Calculated properties

formula, space group, system, theory, density of states within about 0.2 eV of the Fermi energy [states/eV per atom], spin polarization around the Fermi energy [%], largest local magnetic moment (spin contribution) [μ_B]
Rb₂RuCl₄Br₂, "I4/mmm, tetragonal", "(100) surface plane, 3.6 Å thick film", GGA-PBEsol, 0.834, -100, 1.319